Simulation summary

LiInO<sub>2</sub> (space group P4/nmm), biaxially strained by +1.5% in the (001) plane by LDA => mean atomic volume 11 Å³ per atom
ordered W<sub>0.5</sub>Mo<sub>0.5</sub>S<sub>2</sub> (space group R3m), +3% strain applied along the [1-100] axis by GFN1-xTB (tight binding) => hole effective mass m<sub>h</sub>* harmonically averaged over directions 0.624 m_e, elastic strain energy 7.463 meV per atom, σ (uniaxial, tension positive) 4.553 GPa
GeSb<sub>2</sub>Te<sub>4</sub>, 2D form, uniaxial Δa/a<sub>0</sub> = -1%, with a the shortest lattice vector by PBE => avg. NN distance r<sub>NN</sub> 3.000 angstrom, vertical distance between the top and bottom atoms 10.91 angstrom, min. Ge–1NN distance 3.000 angstrom, maximum first-shell bond length around germanium 3.007 angstrom, in-plane lateral strain 0.189 %
BaSrZr<sub>2</sub>O<sub>6</sub> (space group Amm2) by SCAN => m<sub>e</sub>* 0.54 m_e